Simulation summary

The point defect Hg_In in AgZnInSe3 (space group #8) (1-in-6 replacement) was studied in r2SCAN meta-GGA, where its lattice constant a equals 13.96 Å, its lattice constant b equals 4.114 Å, its lattice constant c equals 6.056 Å, its mean distance from the doped site to its 4 nearest neighbours equals 2.663 Å and its change in volume per atom equals -0.185 %.

Within DFT (PBEsol), the point defect Hf_Pu in PuRu3C (space group #221) (25% Hf-doped) (remark: doubtful) is found to have a lattice constant a of 4.091 Å and a change in volume per atom of -1.159 %.